{"compound": "Rb4IrO4", "space_group": "C2/m", "method": "DFT-r2SCAN", "remark": "without LO-TO splitting", "ω_max(Γ) [1/cm]": 704}
{"compound": "Pb2Sb2O7", "space_group": "C2/m", "method": "SevenNet-0 (machine-learned potential)", "remark": "without LO-TO splitting", "ω_max(Γ) [1/cm]": 720}